Calculated properties

Gd3YV4O16 in C222, orthorhombic by r2SCAN (remark: the magnetic order is undecided) => net magnetic moment 0.29 μB/atom
wurtzite AlSb by r²SCAN+rVV10 => net magnetic moment 0.00 μB/atom
Zr2Be2Hg in Cmmm by r2SCAN => net magnetic moment 0.00 μB/atom
Zn2AsI in I-42d, tetragonal by HSE06 => net magnetic moment 0.00 μB/atom
Cu2MgSiSe2S2 in C2, monoclinic by r²SCAN+rVV10 => net magnetic moment 0.00 μB/atom
Mg(BrO3)2·H2O in P2_1/c, monoclinic by r²SCAN0 => net magnetic moment 0.00 μB/atom
SrPd4Si2 in P4_2/mnm, tetragonal by r2SCAN => net magnetic moment 0.00 μB/atom
matlockite-type BaBrF in P4/nmm, tetragonal by r2SCAN => net magnetic moment 0.00 μB/atom
Li2NiO3 in C2/m, monoclinic by r2SCAN => net magnetic moment 0.00 μB/atom
Sr4BiNTe in P4/nmm, tetragonal by r²SCAN+rVV10 => net magnetic moment 0.00 μB/atom
CdBeSe2 in Pna2_1, orthorhombic by r²SCAN+rVV10 => net magnetic moment 0.00 μB/atom
Hf2Sn in Pnma, orthorhombic by r2SCAN => net magnetic moment 0.00 μB/atom
InSbTe3 in P21/m by r²SCAN+rVV10 => net magnetic moment 0.00 μB/atom
MgInBr3 in P6_3/mmc, hexagonal by r²SCAN+rVV10 => net magnetic moment 0.00 μB/atom
Pt4Si in P4/nmm, tetragonal by r2SCAN => net magnetic moment 0.00 μB/atom
Lu5GeS5 in C2/m, monoclinic by r2SCAN => net magnetic moment 0.00 μB/atom
CaMg4Zn in Pmma, orthorhombic by r2SCAN => net magnetic moment 0.00 μB/atom
SrCu(SO3)2 in C2/c, monoclinic by r²SCAN+U => net magnetic moment 0.00 μB/atom
Cu2ZnSiSe2S2 in Pmn21 by r2SCAN => net magnetic moment 0.00 μB/atom
YVO4 in I41/amd by r²SCANh => net magnetic moment 0.00 μB/atom
Rh2As in Pnma by PBEsol => net magnetic moment 0.00 μB/atom
Sc4Se3S2 in C2/m by PBEsol => net magnetic moment 0.00 μB/atom
Ag2ZrTeO6 in R-3, rhombohedral by r2SCAN => net magnetic moment 0.00 μB/atom
Ta3Al in Cmcm, orthorhombic by r2SCAN => net magnetic moment 0.00 μB/atom